Q: What does v2-sregTM give for orthorhombic SnGaZnSb3 [Imm2] (remark: doubtful)?
A: The density of states within about 0.4 eV of the Fermi energy is 0.081 states/eV per atom.

Task: estimate the r2SCAN meta-GGA result for ScMnFe4 [F-43m].
Answer: density of states within about 0.4 eV of the Fermi energy 1.116 states/eV per atom, electron spin polarization in an energy window around EF -60.47 % and largest single-site spin moment (m_max) 3.848 μ_B

Q: What does HSE06+D3(BJ) give for AgBrCl [P2/m]?
A: The density of states within about 0.4 eV of the Fermi energy is 0.519 states/eV per atom.

Q: What does HSE06 hybrid DFT give for Sr2MgAlIn2 [P1]?
A: The density of states within about 0.4 eV of the Fermi energy is 0.354 states/eV per atom.